DFT results

PtCl2(CO)2/PtSi(011), Si-terminated, axes b < a < c
functional: rev-vdW-DF2
remark: a pose with a barely broken bond is lower; some starts fell apart, so it may be short-lived
shortest bond from adsorbate Pt to surface Si: 2.43 Å
shortest bond from adsorbate Pt to surface Pt: 2.78 Å
shortest bond from adsorbate C to surface Si: 1.93 Å
shortest bond from adsorbate Cl to surface Pt: 2.66 Å
longest Pt-C bond length within the adsorbate: 2.09 Å
longest C-O bond length within the adsorbate: 1.19 Å